DFT results

monoclinic zirconia, pair made of Mg on the Zr site and N on the O site, charge 0, spin 1/2, on the O site with 3 Zr at a mean 2.09 Å, about C1 symmetry, nucleus: Zr with 6 O at 2.05 to 2.31 Å and 1 N at 2.26 Å, 2.26 Å from the atom with the most spin by DD-PBE0 on HSE06 geometries (remark: the isotropic part lacks core polarization) -> b(⁹¹Zr) (axial hf coupling, A∥ = a + 2b) 0.62 MHz